Computed values

- α-quartz SiO2 in P3221, C on O's site next to interstitial Cu, charge +1, spin 1, about C1 symmetry, nucleus: O with 2 Si at 1.60 to 1.62 Å, 2.84 Å from the atom with the most spin: r2SCAN on HSE06 geometries (remark: the ground state is unsure) e²qQ/h for ¹⁷O -4.97 MHz, spin density integrated over the atom's Voronoi cell 0.032 electrons
- m-hafnium oxide, chromium at the hafnium position (Cr_Hf), charge 0, spin 1, about C1 symmetry, nucleus: O with 1 Cr at 1.81 Å and 2 Hf at 2.21 to 2.23 Å, 1.81 Å from the atom with the most spin: PBEsol on HSE06 geometries (remark: the sign means little, as η is near 1) e²qQ/h for ¹⁷O -2.71 MHz
- alpha-alumina, yttrium at the aluminum position (Y_Al), charge +1, spin 1/2, about C1 symmetry, nucleus: O with 4 Al at 1.84 to 1.98 Å, 2.71 Å from the atom with the most spin: r2SCAN on HSE06 geometries e²qQ/h for ¹⁷O 2.06 MHz, spin density integrated over the atom's Voronoi cell 0.034 electrons